Computed values

At the PBEsol on HSE06 geometries level, a complex of a B monovacancy and a substitutional Si impurity at the B site in c-BN (charge -1, spin 1/2, about Cs symmetry, nucleus: B with 4 N at 1.52 to 1.58 Å, 1.52 Å from the atom with the most spin, mean of 2 alike) shows a ¹¹B isotropic HFCC of -12.9 MHz, an axial part b of the boron-11 hyperfine tensor (where A∥ = a + 2b) of 2.34 MHz, a nuclear quadrupole coupling constant of ¹¹B of 0.45 MHz and a local spin population from Voronoi analysis of -0.001 electrons.